DFT results

Ba₂CuO₂I (Pmmn) was studied in r²SCAN, of the electrons alone, where its refraction index equals 1.920 and its birefringence Δn equals 0.083.
Within r2SCAN, YRh2Ge2 (I4/mmm) is found to have a formation energy from the elements of -0.96 eV/atom.